Computed values

W₂Pt₆CuAg₃ intermetallic in I4mm, no. 107 by EAM (force field) => bulk modulus B 171 GPa
ScCrAs2 in R-3m by SevenNet-l3i5 (machine-learned potential) => bulk modulus B 68 GPa
ZrTaRu intermetallic in I4mm, no. 107 by PBEsol => bulk modulus B 199 GPa
cesium zinc silicide Cs₂ZnSi in Cmcm, no. 63 by PBEsol => bulk modulus B 15 GPa
hafnium uranium nitride HfU₃N₄ in Pm3̄m, no. 221 by LDA => bulk modulus B 265 GPa
nickel palladium germanide Ni₃PdGe₄ in Cc, no. 9 by MACE-MPA-0 (machine-learned potential) => bulk modulus B 121 GPa
BaScCuSe3 in Cmcm by MACE-MPA-0 (machine-learned potential) => bulk modulus B 46 GPa
Y4InSeS2 in I-4m2 by PET-MAD-S 1.6 (machine-learned potential) => bulk modulus B 70 GPa
La₄Ni₃PdZn₂ intermetallic in Cm, no. 8 by PBEsol => bulk modulus B 82 GPa
CoSc₂SiGe in C2/m, no. 12 by PBEsol => bulk modulus B 124 GPa
Ru₅Pt₄ intermetallic in I4/mmm, no. 139 by PET-OMAD-S (machine-learned potential) => bulk modulus B 295 GPa
Co₃Si₃Ge in Cm, no. 8 by SevenNet-0 (machine-learned potential) => bulk modulus B 155 GPa